With r²SCAN, we obtain for Ag1 Cr2 O8 Y1 (I-4) (300 K) a median free path (heat carriers) of 9.4 nm, a median speed (heat carriers) of 2.3 km/s and a median lifetime (heat carriers) of 3.8 ps. Calculations on electrons in Bi3SbSe6 (P21/m) with HSE06 + spin-orbit coupling yield a Seebeck coefficient at 900 K (doping 1e+18 per cm³) of -413 μV/K, a Seebeck coefficient at 900 K (doping 1e+19 per cm³) of -380 μV/K, a Seebeck coefficient at 900 K (doping 1e+20 per cm³) of -193 μV/K and a Seebeck coefficient at 900 K (doping 1e+21 per cm³) of -63 μV/K. With r2SCAN + spin-orbit coupling, we obtain for electrons in Cu2 La2 O2 S1 Se1 (P4mm) a Seebeck coefficient at 300 K (doping 1e+18 per cm³) of -476 μV/K, a Seebeck coefficient at 300 K (doping 1e+19 per cm³) of -281 μV/K, a Seebeck coefficient at 300 K (doping 1e+20 per cm³) of -110 μV/K and a Seebeck coefficient at 300 K (doping 1e+21 per cm³) of -29 μV/K. Calculations on Ba1 Ca1 F6 Zn1 (Imma) with r²SCAN (remark: without LO-TO splitting) yield a top optical phonon of 492 cm-1.